DFT-r2SCAN run on elemental rhodium (Rh) (Fm-3m, no. 225), freestanding 1.35 nm (110) film, 10 atomic layers, 300 K, current along [1-10] (remark: not checked against measurements; magnetic here, unlike the bulk, perhaps spuriously; functionals differ widely on its moments) finished: ballistic conductance per unit width G/W = 26.6 G₀/nm, area-specific ballistic conductance G_bal/A = 1.53 ×10¹⁵ S/m², Sharvin conductance per unit area relative to the bulk value = 0.663, σ/σ_bulk (same constant τ) = 0.503, max(Gup, G_down)/G_total in the ballistic limit = 50 %
PBEsol on rescaled r²SCAN geometries run on cobalt disilicide (CoSi2) (Fm-3m, no. 225), freestanding 1.23 nm (111) film, 12 atomic layers, both faces Si-terminated and cut 0.77 Å above the next Co layer, with 8.2 N atoms/nm² adsorbed in an ordered layer on the top face, 300 K, current along [10-1] (remark: not checked against measurements) finished: conductance per unit width in the ballistic limit (Fermi energy shifted by -0.2 eV) = 10.7 G₀/nm, conductance per unit width in the ballistic limit (Fermi energy shifted by -0.1 eV) = 10.9 G₀/nm, conductance per unit width in the ballistic limit (Fermi energy shifted by +0.1 eV) = 10.2 G₀/nm, conductance per unit width in the ballistic limit (Fermi energy shifted by +0.2 eV) = 9.07 G₀/nm
RPBE on rescaled r²SCAN geometries run on copper dialuminide (CuAl2) (I4/mcm, no. 140), freestanding 3 nm (101) film, 48 atomic layers, both faces Al-terminated and cut 0.34 Å above the next Cu layer, 300 K, current along [010] (remark: not checked against measurements) finished: conductance per unit width in the ballistic limit (Fermi energy shifted by -0.2 eV) = 23.5 G₀/nm, conductance per unit width in the ballistic limit (Fermi energy shifted by -0.1 eV) = 24.2 G₀/nm, conductance per unit width in the ballistic limit (Fermi energy shifted by +0.1 eV) = 22.7 G₀/nm, conductance per unit width in the ballistic limit (Fermi energy shifted by +0.2 eV) = 23.1 G₀/nm
RPBE on rescaled r²SCAN geometries run on moly disilicide (MoSi2) (I4/mmm, no. 139), freestanding 1.13 nm (110) film, 5 atomic layers, with 5.6 H atoms/nm² adsorbed in an ordered layer on the top face, 300 K, current along [1-10] (remark: not checked against measurements) finished: ballistic conductance per unit width G/W = 4.43 G₀/nm, area-specific ballistic conductance G_bal/A = 0.300 ×10¹⁵ S/m², Sharvin conductance per unit area relative to the bulk value = 2.59, σ/σ_bulk (same constant τ) = 2.02, fraction of the adsorbate-free film's ballistic conductance along the same lattice direction = 0.782
RPBE on rescaled r²SCAN geometries run on elemental tantalum (Ta) (Im-3m, no. 229), freestanding 0.7 nm (110) film, 3 atomic layers, with 6.5 N atoms/nm² adsorbed in an ordered layer on the top face, 300 K, current along [001] (remark: not checked against measurements) finished: ballistic conductance per unit width G/W = 9.88 G₀/nm, area-specific ballistic conductance G_bal/A = 1.08 ×10¹⁵ S/m², Sharvin conductance per unit area relative to the bulk value = 0.620, σ/σ_bulk (same constant τ) = 0.462, fraction of the adsorbate-free film's ballistic conductance along the same lattice direction = 0.597
PBEsol on rescaled r²SCAN geometries run on rhodium monosilicide (RhSi) (P2_13, no. 198), freestanding 0.81 nm (111) film, 12 atomic layers, unlike faces with the top one Rh-terminated and cut 0.81 Å above the next Si layer, 300 K, current along [10-1] (remark: not checked against measurements; very sensitive to the Fermi level) finished: conductance per unit width in the ballistic limit (Fermi energy shifted by -0.2 eV) = 2.76 G₀/nm, conductance per unit width in the ballistic limit (Fermi energy shifted by -0.1 eV) = 3.78 G₀/nm, conductance per unit width in the ballistic limit (Fermi energy shifted by +0.1 eV) = 1.14 G₀/nm, conductance per unit width in the ballistic limit (Fermi energy shifted by +0.2 eV) = 0.110 G₀/nm
PBEsol on rescaled r²SCAN geometries run on metallic silver (Ag) (Fm-3m, no. 225), freestanding 3.05 nm (110) film, 21 atomic layers, 300 K, current along [1-10] (remark: not checked against measurements) finished: ballistic conductance per unit width G/W = 36.1 G₀/nm, area-specific ballistic conductance G_bal/A = 0.929 ×10¹⁵ S/m², Sharvin conductance per unit area relative to the bulk value = 1.00, σ/σ_bulk (same constant τ) = 0.970
DFT-r2SCAN run on rhodium aluminide (RhAl) (Pm-3m, no. 221), freestanding 1.89 nm (110) film, 9 atomic layers, 300 K, current along [1-10] (remark: not checked against measurements) finished: ballistic conductance per unit width G/W = 8.18 G₀/nm, area-specific ballistic conductance G_bal/A = 0.335 ×10¹⁵ S/m², Sharvin conductance per unit area relative to the bulk value = 0.813, σ/σ_bulk (same constant τ) = 0.699
RPBE on rescaled r²SCAN geometries run on tantalum monophosphide (TaP) (I4_1md, no. 109), freestanding 1.71 nm (001) film, 12 atomic layers, unlike faces with the top one Ta-terminated, 300 K, current along the more conductive in-plane <100> axis (remark: not checked against measurements; functionals differ widely on its moments) finished: conductance per unit width in the ballistic limit (Fermi energy shifted by -0.2 eV) = 11.1 G₀/nm, conductance per unit width in the ballistic limit (Fermi energy shifted by -0.1 eV) = 9.88 G₀/nm, conductance per unit width in the ballistic limit (Fermi energy shifted by +0.1 eV) = 7.15 G₀/nm, conductance per unit width in the ballistic limit (Fermi energy shifted by +0.2 eV) = 6.20 G₀/nm
PBEsol on rescaled r²SCAN geometries run on nickel monoaluminide (NiAl) (Pm-3m, no. 221), freestanding 0.61 nm (110) film, 3 atomic layers, with 8.6 H atoms/nm² adsorbed in an ordered layer on the top face, 300 K, current along [1-10] (remark: not checked against measurements) finished: ballistic conductance per unit width G/W = 6.23 G₀/nm, area-specific ballistic conductance G_bal/A = 0.795 ×10¹⁵ S/m², Sharvin conductance per unit area relative to the bulk value = 0.771, σ/σ_bulk (same constant τ) = 0.580, fraction of the adsorbate-free film's ballistic conductance along the same lattice direction = 0.901
PBEsol on rescaled r²SCAN geometries run on NbAs (I41md), free-standing 2.36 nm thick (001) film, 16 atomic layers, unlike faces with the top one Nb-terminated, 300 K, current along the less conductive in-plane <100> axis (remark: not checked against measurements) finished: ballistic conductance per unit width G/W = 7.95 G₀/nm, area-specific ballistic conductance G_bal/A = 0.264 ×10¹⁵ S/m², Sharvin conductance per unit area relative to the bulk value = 4.85, σ/σ_bulk (same constant τ) = 3.41, G↑/(G↑ + G↓) in the ballistic limit (↑ = majority spin) = 51 %
PBEsol on rescaled r²SCAN geometries run on CoSi (P213), free-standing 1.1 nm thick (100) film, 20 atomic layers, both faces Co/Si-terminated and cut 0.87 Å above the next Co/Si layer, with 5.2 F atoms/nm² adsorbed in an ordered layer on the top face, 300 K, current along the less conductive in-plane <100> axis (remark: not checked against measurements; functionals differ widely on its moments) finished: conductance per unit width in the ballistic limit (Fermi energy shifted by -0.2 eV) = 3.66 G₀/nm, conductance per unit width in the ballistic limit (Fermi energy shifted by -0.1 eV) = 3.48 G₀/nm, conductance per unit width in the ballistic limit (Fermi energy shifted by +0.1 eV) = 3.77 G₀/nm, conductance per unit width in the ballistic limit (Fermi energy shifted by +0.2 eV) = 3.01 G₀/nm
DFT-r2SCAN run on nickel monosilicide (NiSi) (Pnma, no. 62), freestanding 3.07 nm (100) film, 48 atomic layers, both faces Si-terminated and cut 0.87 Å above the next Ni layer, 300 K, current along [010] (remark: not checked against measurements) finished: conductance per unit width in the ballistic limit (Fermi energy shifted by -0.2 eV) = 20.3 G₀/nm, conductance per unit width in the ballistic limit (Fermi energy shifted by -0.1 eV) = 20.3 G₀/nm, conductance per unit width in the ballistic limit (Fermi energy shifted by +0.1 eV) = 20.3 G₀/nm, conductance per unit width in the ballistic limit (Fermi energy shifted by +0.2 eV) = 18.8 G₀/nm
RPBE on rescaled r²SCAN geometries run on Mo (Im-3m), free-standing 2.28 nm thick (111) film, 25 atomic layers, 300 K, current along [10-1] (remark: not checked against measurements) finished: conductance per unit width in the ballistic limit (Fermi energy shifted by -0.2 eV) = 16.7 G₀/nm, conductance per unit width in the ballistic limit (Fermi energy shifted by -0.1 eV) = 14.9 G₀/nm, conductance per unit width in the ballistic limit (Fermi energy shifted by +0.1 eV) = 14.9 G₀/nm, conductance per unit width in the ballistic limit (Fermi energy shifted by +0.2 eV) = 14.8 G₀/nm
PBEsol on rescaled r²SCAN geometries run on MoP (P-6m2), free-standing 1.11 nm thick (0001) film, 7 atomic layers, both faces Mo-terminated, 300 K, current along [1-100] (remark: not checked against measurements) finished: conductance per unit width in the ballistic limit (Fermi energy shifted by -0.2 eV) = 11.9 G₀/nm, conductance per unit width in the ballistic limit (Fermi energy shifted by -0.1 eV) = 11.5 G₀/nm, conductance per unit width in the ballistic limit (Fermi energy shifted by +0.1 eV) = 9.44 G₀/nm, conductance per unit width in the ballistic limit (Fermi energy shifted by +0.2 eV) = 9.28 G₀/nm
RPBE on rescaled r²SCAN geometries run on iridium (Ir) (Fm-3m, no. 225), freestanding 0.67 nm (111) film, 3 atomic layers, with 7.8 F atoms/nm² adsorbed in an ordered layer on the top face, 300 K, current along [1-21] (remark: not checked against measurements) finished: ballistic conductance per unit width G/W = 14.1 G₀/nm, area-specific ballistic conductance G_bal/A = 1.63 ×10¹⁵ S/m², Sharvin conductance per unit area relative to the bulk value = 0.824, σ/σ_bulk (same constant τ) = 0.643, fraction of the adsorbate-free film's ballistic conductance along the same lattice direction = 0.807
RPBE on rescaled r²SCAN geometries run on ruthenium monoaluminide (RuAl) (Pm-3m, no. 221), freestanding 1.48 nm (110) film, 7 atomic layers, 300 K, current along [1-10] (remark: not checked against measurements; functionals differ widely on its moments) finished: conductance per unit width in the ballistic limit (Fermi energy shifted by -0.2 eV) = 19.0 G₀/nm, conductance per unit width in the ballistic limit (Fermi energy shifted by -0.1 eV) = 17.8 G₀/nm, conductance per unit width in the ballistic limit (Fermi energy shifted by +0.1 eV) = 15.6 G₀/nm, conductance per unit width in the ballistic limit (Fermi energy shifted by +0.2 eV) = 13.6 G₀/nm
PBEsol on rescaled r²SCAN geometries run on Al3Sc (Pm-3m), free-standing 1.02 nm thick (100) film, 5 atomic layers, both faces Al-terminated, 300 K, current along [010] (remark: not checked against measurements) finished: ballistic conductance per unit width G/W = 6.90 G₀/nm, area-specific ballistic conductance G_bal/A = 0.525 ×10¹⁵ S/m², Sharvin conductance per unit area relative to the bulk value = 0.899, σ/σ_bulk (same constant τ) = 0.823
PBEsol on rescaled r²SCAN geometries run on titanium trialuminide (Al3Ti) (I4/mmm, no. 139), freestanding 0.79 nm (101) film, D022 structure, 9 atomic layers, both faces Al-terminated and cut 0.87 Å above the next Al layer, 300 K, current along [1-1-1] (remark: not checked against measurements) finished: ballistic conductance per unit width G/W = 3.97 G₀/nm, area-specific ballistic conductance G_bal/A = 0.392 ×10¹⁵ S/m², Sharvin conductance per unit area relative to the bulk value = 0.762, σ/σ_bulk (same constant τ) = 0.550
PBEsol on rescaled r²SCAN geometries run on RuSi (Pm-3m), free-standing 0.82 nm thick (110) film, 4 atomic layers, 300 K, current along [1-10] (remark: not checked against measurements) finished: ballistic conductance per unit width G/W = 6.58 G₀/nm, area-specific ballistic conductance G_bal/A = 0.619 ×10¹⁵ S/m², Sharvin conductance per unit area relative to the bulk value = 1.37, σ/σ_bulk (same constant τ) = 0.807
DFT-PBEsol run on CoAl (Pm-3m), free-standing 0.41 nm thick (111) film, 5 atomic layers, both faces Al-terminated, 300 K, current along [1-21] (remark: not checked against measurements) finished: conductance per unit width in the ballistic limit (Fermi energy shifted by -0.2 eV) = 4.99 G₀/nm, conductance per unit width in the ballistic limit (Fermi energy shifted by -0.1 eV) = 5.53 G₀/nm, conductance per unit width in the ballistic limit (Fermi energy shifted by +0.1 eV) = 3.24 G₀/nm, conductance per unit width in the ballistic limit (Fermi energy shifted by +0.2 eV) = 3.76 G₀/nm
RPBE on rescaled PBEsol geometries run on Co (Fm-3m), free-standing 0.69 nm thick (100) film, 4 atomic layers, 300 K, current along [001] (remark: not checked against measurements; a lower magnetic state may have been missed) finished: ballistic conductance per unit width G/W = 13.3 G₀/nm, area-specific ballistic conductance G_bal/A = 1.45 ×10¹⁵ S/m², Sharvin conductance per unit area relative to the bulk value = 0.881, σ/σ_bulk (same constant τ) = 0.971, G↑/(G↑ + G↓) in the ballistic limit (↑ = majority spin) = 36 %
PBEsol on rescaled r²SCAN geometries run on titanium monosilicide (TiSi) (Pnma, no. 62), freestanding 0.75 nm (001) film, 12 atomic layers, both faces Si/Ti-terminated and cut 1.13 Å above the next Si/Ti layer, 300 K, current along [100] (remark: not checked against measurements) finished: ballistic conductance per unit width G/W = 3.03 G₀/nm, area-specific ballistic conductance G_bal/A = 0.315 ×10¹⁵ S/m², Sharvin conductance per unit area relative to the bulk value = 1.24, σ/σ_bulk (same constant τ) = 0.649
RPBE on rescaled r²SCAN geometries run on elemental ruthenium (Ru) (P6_3/mmc, no. 194), freestanding 0.47 nm (10-10) film, 4 atomic layers, both faces Ru-terminated and cut 0.78 Å above the next layer, 300 K, current along [0001] (remark: not checked against measurements) finished: ballistic conductance per unit width G/W = 11.5 G₀/nm, area-specific ballistic conductance G_bal/A = 1.89 ×10¹⁵ S/m², Sharvin conductance per unit area relative to the bulk value = 1.14, σ/σ_bulk (same constant τ) = 0.740
RPBE on rescaled r²SCAN geometries run on tungsten silicide (WSi2) (I4/mmm, no. 139), freestanding 1.82 nm (110) film, 8 atomic layers, 300 K, current along [1-10] (remark: not checked against measurements) finished: ballistic conductance per unit width G/W = 8.52 G₀/nm, area-specific ballistic conductance G_bal/A = 0.360 ×10¹⁵ S/m², Sharvin conductance per unit area relative to the bulk value = 2.71, σ/σ_bulk (same constant τ) = 1.32
DFT-r2SCAN run on Ni2Si (Pnma), free-standing 0.18 nm thick (010) film, 1 atomic layer, 300 K, current along [100] (remark: not checked against measurements; magnetic here, unlike the bulk, perhaps spuriously) finished: conductance per unit width in the ballistic limit (Fermi energy shifted by -0.2 eV) = 3.13 G₀/nm, conductance per unit width in the ballistic limit (Fermi energy shifted by -0.1 eV) = 2.86 G₀/nm, conductance per unit width in the ballistic limit (Fermi energy shifted by +0.1 eV) = 2.80 G₀/nm, conductance per unit width in the ballistic limit (Fermi energy shifted by +0.2 eV) = 2.80 G₀/nm
PBEsol + non-self-consistent spin-orbit coupling on rescaled r²SCAN geometries run on niobium monophosphide (NbP) (I4_1md, no. 109), freestanding 0.66 nm (112) film, 6 atomic layers, unlike faces with the top one Nb-terminated, 300 K, current along [11-1] (remark: not checked against measurements; functionals differ widely on its moments) finished: conductance per unit width in the ballistic limit (Fermi energy shifted by -0.2 eV) = 3.14 G₀/nm, conductance per unit width in the ballistic limit (Fermi energy shifted by -0.1 eV) = 3.79 G₀/nm, conductance per unit width in the ballistic limit (Fermi energy shifted by +0.1 eV) = 2.82 G₀/nm, conductance per unit width in the ballistic limit (Fermi energy shifted by +0.2 eV) = 2.98 G₀/nm
RPBE on rescaled r²SCAN geometries run on copper (Cu) (Fm-3m, no. 225), freestanding 0.76 nm (110) film, 6 atomic layers, 300 K, current along [1-10] (remark: not checked against measurements) finished: ballistic conductance per unit width G/W = 12.5 G₀/nm, area-specific ballistic conductance G_bal/A = 1.24 ×10¹⁵ S/m², Sharvin conductance per unit area relative to the bulk value = 1.11, σ/σ_bulk (same constant τ) = 1.05
PBEsol on rescaled r²SCAN geometries run on wolfram (W) (Im-3m, no. 229), freestanding 3.01 nm (100) film, 19 atomic layers, 300 K, current along [001] (remark: not checked against measurements) finished: conductance per unit width in the ballistic limit (Fermi energy shifted by -0.2 eV) = 25.9 G₀/nm, conductance per unit width in the ballistic limit (Fermi energy shifted by -0.1 eV) = 27.4 G₀/nm, conductance per unit width in the ballistic limit (Fermi energy shifted by +0.1 eV) = 29.0 G₀/nm, conductance per unit width in the ballistic limit (Fermi energy shifted by +0.2 eV) = 28.9 G₀/nm
RPBE on rescaled r²SCAN geometries run on titanium monoaluminide (TiAl) (P4/mmm, no. 123), freestanding 1.02 nm (001) film, indices of the four-atom cell, 5 atomic layers, both faces Al-terminated, 300 K, current along [1-10] (remark: not checked against measurements) finished: conductance per unit width in the ballistic limit (Fermi energy shifted by -0.2 eV) = 10.9 G₀/nm, conductance per unit width in the ballistic limit (Fermi energy shifted by -0.1 eV) = 10.8 G₀/nm, conductance per unit width in the ballistic limit (Fermi energy shifted by +0.1 eV) = 5.93 G₀/nm, conductance per unit width in the ballistic limit (Fermi energy shifted by +0.2 eV) = 4.17 G₀/nm
DFT-r2SCAN run on Os (P63/mmc), free-standing 0.43 nm thick (0001) film, 2 atomic layers, 300 K, current along [1-100] (remark: not checked against measurements) finished: conductance per unit width in the ballistic limit (Fermi energy shifted by -0.2 eV) = 7.75 G₀/nm, conductance per unit width in the ballistic limit (Fermi energy shifted by -0.1 eV) = 7.97 G₀/nm, conductance per unit width in the ballistic limit (Fermi energy shifted by +0.1 eV) = 9.73 G₀/nm, conductance per unit width in the ballistic limit (Fermi energy shifted by +0.2 eV) = 10.3 G₀/nm
DFT-r2SCAN run on Mo3Al (Pm-3n, no. 223), freestanding 0.19 nm (100) film, 1 atomic layer, both faces Al/Mo-terminated, 300 K, current along the more conductive in-plane <100> axis (remark: not checked against measurements; magnetic here, unlike the bulk, perhaps spuriously; functionals differ widely on its moments) finished: conductance per unit width in the ballistic limit (Fermi energy shifted by -0.2 eV) = 3.45 G₀/nm, conductance per unit width in the ballistic limit (Fermi energy shifted by -0.1 eV) = 3.77 G₀/nm, conductance per unit width in the ballistic limit (Fermi energy shifted by +0.1 eV) = 5.51 G₀/nm, conductance per unit width in the ballistic limit (Fermi energy shifted by +0.2 eV) = 5.95 G₀/nm